Computed values

Cs3H2Br [P-3m1], neutral interstitial H, relative to the pure elements, supercell of 24 atoms by optB88-vdW (remark: doubtful: it includes the strain energy of another functional's geometry) => formation energy E_f 1.20 eV
Ba2Au2Al6Si3 [I4mm], neutral Al-site vacancy (4-fold site), relative to the pure elements, supercell of 26 atoms by r2SCAN => formation energy E_f 0.35 eV
K2ScTlI6 [R3], neutral I-site vacancy (site 2 of 2), relative to the pure elements, supercell of 30 atoms by PBEsol => formation energy E_f 2.50 eV
PtTeSe4, neutral Se-site vacancy (next to 1 Pt and 2 Te) in a sheet, relative to the pure elements, supercell of 36 atoms by SevenNet-0 (machine-learned potential) => formation energy E_f -0.08 eV